Computed values

hybrid DFT (HSE06) gives Ga4NP2As (space group P-4m2) a theoretical smallest direct gap of 1.104 eV.

DFT-PBEsol predicts that In4GaP4Sb (space group Imm2) (at 3 GPa) has a theoretical smallest direct gap of 0.250 eV.

hybrid DFT (HSE06) gives NaAlPb2O6 (space group R3) (on the lattice of NaFePb2O6) a theoretical smallest direct gap of 1.130 eV.

vdW-DF-cx predicts that In3AlSb2As2 (space group C2) (at 1.5 GPa) has a theoretical smallest direct gap of 0.227 eV.

r2SCAN+D3(BJ) gives Y2ScNa3O6 (space group C2/m) a theoretical smallest direct gap of 5.027 eV.

DD-RSH-CAM predicts that LiTiRhPb (space group F-43m) has a theoretical smallest direct gap of 1.814 eV.

hybrid DFT (HSE06) gives TlMgInCl<sub>6</sub> (space group #149) a theoretical smallest direct gap of 4.729 eV.

evGW@r2SCAN gives TiIrCdAl (space group F-43m) a theoretical smallest direct gap of 1.215 eV.

mBJ predicts that PbCd<sub>2</sub>S<sub>3</sub> (space group #44) (+1.5% [001] uniaxial strain) has a theoretical smallest direct gap of 2.854 eV.

hybrid DFT (HSE06) gives Al<sub>2</sub>NP (space group #31) (biaxial ε<sub>∥</sub> = -1.5%, (001) plane) a theoretical smallest direct gap of 1.122 eV.

r2SCAN-L predicts that Fr<sub>2</sub>HfF<sub>6</sub> (space group #164) has a theoretical smallest direct gap of 7.398 eV.

DSH gives rock-salt SrO a theoretical smallest direct gap of 6.525 eV. Experiment gives it a smallest direct gap of 5.79 eV (NaCl structure, 2 K, at X).